Calculated properties

With DFT (r2SCAN), we obtain for Sc7Pt2S2 (C2/m) a maximum magnetic moment on an individual atom of 0.31 μB, a magnetization of 0.00 T, an abs(P(E_F)) of 0.00 % and a ferromagnetic stabilization energy relative to the lowest competing magnetic order of -11 meV per magnetic atom.

Calculations on Ca2Pt7InP3 (I-4m2) with DFT (r2SCAN) yield a mean atomic volume of 17.2 Å3/atom.

Calculations on Pr17Dy6LuO36 (P1) with hybrid DFT (HSE06) (remark: 4f levels left out) yield a theoretical energy gap of 5.36 eV.

Calculations on the (10-1) surface of two-layer pseudowollastonite (CaSiO3) with DFT (r2SCAN) yield a specific surface energy of 0.78 J/m².